Formula	Symmetry	Case	Method	Valence band maximum below the vacuum level [eV]
trigonal tellurium disulfide (TeS2)	P-3m1	(0001) surface plane	r²SCAN+rVV10	6.14
rhombohedral perovskite lanthanum gallium oxide	-	(10-14) surface plane	DFT (r2SCAN)	6.43